Computed values

Calculations on monoclinic Cr2MnTlO8 [#12] with r²SCAN+U yield an avg. Bader vol. (Tl) of 29.2 Å^3, an avg. Bader vol. (Mn) of 7.7 Å^3, an avg. Bader vol. (Cr) of 7.3 Å^3 and an avg. Bader vol. (O) of 16.2 Å^3.
With r2SCAN, we obtain for TaNb2W3 [P4/mmm] an avg. Bader vol. (Ta) of 14.8 Å^3, an avg. Bader vol. (Nb) of 14.3 Å^3 and an avg. Bader vol. (W) of 19.2 Å^3.
Calculations on monoclinic Cu2NiY2 [#12] with r2SCAN yield an avg. Bader vol. (Y) of 16.6 Å^3, an avg. Bader vol. (Ni) of 19.2 Å^3 and an avg. Bader vol. (Cu) of 21.4 Å^3.
Calculations on trigonal TaBiBaO6 [#163] with r2SCAN yield an avg. Bader vol. (Ba) of 26.4 Å^3, an avg. Bader vol. (Bi) of 12.9 Å^3, an avg. Bader vol. (Ta) of 9.2 Å^3 and an avg. Bader vol. (O) of 16.8 Å^3.
Calculations on triclinic Sr2AtO6H [#1] with r2SCAN yield an avg. Bader vol. (Sr) of 17.3 Å^3, an avg. Bader vol. (At) of 11.4 Å^3, an avg. Bader vol. (O) of 15.8 Å^3 and an avg. Bader vol. (H) of 1.9 Å^3.
With r²SCAN+rVV10, we obtain for monoclinic MnBi2Se4 [#12] an avg. Bader vol. (Bi) of 24.4 Å^3, an avg. Bader vol. (Mn) of 12.7 Å^3 and an avg. Bader vol. (Se) of 30.8 Å^3.
Calculations on orthorhombic SrB2Se6 [#36] with r²SCAN+rVV10 yield an avg. Bader vol. (Sr) of 20.8 Å^3, an avg. Bader vol. (B) of 6.3 Å^3 and an avg. Bader vol. (Se) of 31.2 Å^3.
With r2SCAN, we obtain for tetragonal ZnCoMn2N [#123] an avg. Bader vol. (Mn) of 11.1 Å^3, an avg. Bader vol. (Co) of 11.9 Å^3, an avg. Bader vol. (Zn) of 15.3 Å^3 and an avg. Bader vol. (N) of 8.9 Å^3.
With r2SCAN, we obtain for hexagonal Al6NiSi2 [#189] an avg. Bader vol. (Ni) of 28.8 Å^3, an avg. Bader vol. (Al) of 8.6 Å^3 and an avg. Bader vol. (Si) of 28.2 Å^3.
Calculations on orthorhombic Pt2PdLa2 [#71] with r2SCAN yield an avg. Bader vol. (La) of 20.8 Å^3, an avg. Bader vol. (Pd) of 22.4 Å^3 and an avg. Bader vol. (Pt) of 25.7 Å^3.
With r2SCAN, we obtain for monoclinic In3Ta2Sc4N3 [#15] an avg. Bader vol. (Sc) of 10.6 Å^3, an avg. Bader vol. (Ta) of 16.8 Å^3, an avg. Bader vol. (In) of 27.2 Å^3 and an avg. Bader vol. (N) of 12.7 Å^3.
With r²SCAN+rVV10, we obtain for orthorhombic USm2Se5 [#62] an avg. Bader vol. (Sm) of 18.4 Å^3, an avg. Bader vol. (U) of 19.8 Å^3 and an avg. Bader vol. (Se) of 28.7 Å^3.
Calculations on Cs2PbCe2Se6 [C2/m] with r²SCAN+rVV10 yield an avg. Bader vol. (Cs) of 39.2 Å^3, an avg. Bader vol. (Pb) of 26.4 Å^3, an avg. Bader vol. (Ce) of 19.7 Å^3 and an avg. Bader vol. (Se) of 38.7 Å^3.
With r2SCAN, we obtain for orthorhombic InFe2Sc8 [#44] an avg. Bader vol. (Sc) of 14.6 Å^3, an avg. Bader vol. (Fe) of 37.8 Å^3 and an avg. Bader vol. (In) of 40.8 Å^3.
Calculations on monoclinic Al2Zn3Pd4 [#12] with r2SCAN yield an avg. Bader vol. (Pd) of 19.1 Å^3, an avg. Bader vol. (Zn) of 12.2 Å^3 and an avg. Bader vol. (Al) of 7.0 Å^3.
With r2SCAN, we obtain for orthorhombic V2TaGe6 [#21] an avg. Bader vol. (Ta) of 14.6 Å^3, an avg. Bader vol. (V) of 10.8 Å^3 and an avg. Bader vol. (Ge) of 16.5 Å^3.
With r2SCAN, we obtain for monoclinic Sn2Ni2Sr [#12] an avg. Bader vol. (Sr) of 19.4 Å^3, an avg. Bader vol. (Ni) of 17.3 Å^3 and an avg. Bader vol. (Sn) of 26.8 Å^3.
With r2SCAN, we obtain for GdAcO3 [Pnma] an avg. Bader vol. (Gd) of 14.3 Å^3, an avg. Bader vol. (Ac) of 22.2 Å^3 and an avg. Bader vol. (O) of 15.4 Å^3.
With r2SCAN, we obtain for monoclinic ZrAg2SeS2 [#12] an avg. Bader vol. (Ag) of 21.1 Å^3, an avg. Bader vol. (Zr) of 13.2 Å^3, an avg. Bader vol. (Se) of 26.5 Å^3 and an avg. Bader vol. (S) of 27.9 Å^3.
With r2SCAN, we obtain for tetragonal RuCeSiH [#129] an avg. Bader vol. (Ce) of 20.2 Å^3, an avg. Bader vol. (Ru) of 18.9 Å^3, an avg. Bader vol. (Si) of 17.0 Å^3 and an avg. Bader vol. (H) of 8.7 Å^3.
With r²SCAN+rVV10, we obtain for orthorhombic CaK2I4 [#55] an avg. Bader vol. (K) of 22.5 Å^3, an avg. Bader vol. (Ca) of 14.9 Å^3 and an avg. Bader vol. (I) of 55.3 Å^3.
Calculations on orthorhombic Sc3Ge7 [#65] with r2SCAN yield an avg. Bader vol. (Sc) of 11.3 Å^3 and an avg. Bader vol. (Ge) of 21.1 Å^3.
Calculations on orthorhombic Ni10BaP6 [#64] with r2SCAN yield an avg. Bader vol. (Ba) of 23.3 Å^3, an avg. Bader vol. (Ni) of 10.9 Å^3 and an avg. Bader vol. (P) of 15.4 Å^3.
With r²SCAN+rVV10, we obtain for EuTh4As5 [C2/m] an avg. Bader vol. (Eu) of 19.9 Å^3, an avg. Bader vol. (Th) of 23.7 Å^3 and an avg. Bader vol. (As) of 31.3 Å^3.
With r2SCAN, we obtain for monoclinic NpUCe2N4 [#10] an avg. Bader vol. (Ce) of 18.9 Å^3, an avg. Bader vol. (U) of 17.2 Å^3, an avg. Bader vol. (Np) of 17.8 Å^3 and an avg. Bader vol. (N) of 13.0 Å^3.
With r2SCAN, we obtain for Ti2CuSi2 [C2/m] an avg. Bader vol. (Ti) of 10.8 Å^3, an avg. Bader vol. (Cu) of 14.1 Å^3 and an avg. Bader vol. (Si) of 17.6 Å^3.
With r2SCAN, we obtain for orthorhombic PtTi3O [#63] an avg. Bader vol. (Ti) of 10.7 Å^3, an avg. Bader vol. (Pt) of 26.0 Å^3 and an avg. Bader vol. (O) of 10.1 Å^3.
Calculations on monoclinic InFe2Y4Ge4 [#12] with r2SCAN yield an avg. Bader vol. (Y) of 16.1 Å^3, an avg. Bader vol. (Fe) of 15.4 Å^3, an avg. Bader vol. (In) of 28.1 Å^3 and an avg. Bader vol. (Ge) of 25.4 Å^3.
Calculations on orthorhombic Zn5ZrSc2 [#38] with r2SCAN yield an avg. Bader vol. (Sc) of 11.9 Å^3, an avg. Bader vol. (Zr) of 16.2 Å^3 and an avg. Bader vol. (Zn) of 19.6 Å^3.
With r2SCAN, we obtain for monoclinic Sn2GaCa2 [#12] an avg. Bader vol. (Ca) of 15.8 Å^3, an avg. Bader vol. (Ga) of 25.3 Å^3 and an avg. Bader vol. (Sn) of 39.0 Å^3.
Calculations on Ba6N2Te3 [R-3c] with r²SCAN+rVV10 yield an avg. Bader vol. (Ba) of 28.5 Å^3, an avg. Bader vol. (N) of 20.7 Å^3 and an avg. Bader vol. (Te) of 53.0 Å^3.
With r²SCAN+rVV10, we obtain for rhombohedral Zr4AgSe8 [#166] an avg. Bader vol. (Ag) of 18.8 Å^3, an avg. Bader vol. (Zr) of 13.5 Å^3 and an avg. Bader vol. (Se) of 32.1 Å^3.